amorphous InGaZnO4 with a low mass density of 5.24 g cm⁻³, H atom (neighbours Ga at 1.60 Å (which has 3 O), Zn at 1.93 Å (3 O); nearest O at 2.69 and 2.72 Å) at an O vacancy holding two H (charge +1; as two H on metals; the missing O was bonded to 2 Ga and 2 Zn; nearest metals Ga at 1.8 Å, Zn at 2.1 Å, Ga at 2.7 Å, Zn at 3.0 Å and Zn at 3.6 Å) by HSE06 on r2SCAN geometries (remark: a learned potential made the glass; the structure isn't a minimum in HSE06; this form is never the stable one in HSE06) → net s spin on the atom (in its PAW sphere) 0.001 electrons